Calculated properties

formula  case  functional  remark  result
a-In-Zn-O (cation ratio In:Zn = 2:1)  O atom (bonded to 4 In; 3.98 Å from the defect) at interstitial H (charge -1; as a hydroxyl; nearest metals Zn at 2.4 Å, In at 2.6 Å, In at 2.7 Å, Zn at 2.8 Å and In at 2.9 Å)  DFT-r2SCAN  such values missed their lab check; a learned potential made the glass; it may ionize in a larger cell; metals trap two of the electrons, and in HSE06 such forms are almost never as stable as charge +1; includes a lasting rearrangement of the glass  ¹⁷O C_Q 2.07 MHz; η_Q 0.76
amorphous In-Ga oxide (In:Ga = 1:5)  O atom (bonded to 1 In and 2 Ga; 2.78 Å from the defect) at an O vacancy (charge 0; the missing O was bonded to 1 In and 2 Ga; nearest metals Ga at 1.4 Å, In at 1.7 Å, Ga at 2.6 Å, Ga at 3.5 Å and Ga at 3.5 Å)  LAK on r2SCAN geometries  such values missed their lab check; a learned potential made the glass; includes a lasting rearrangement of the glass  ¹⁷O C_Q 5.23 MHz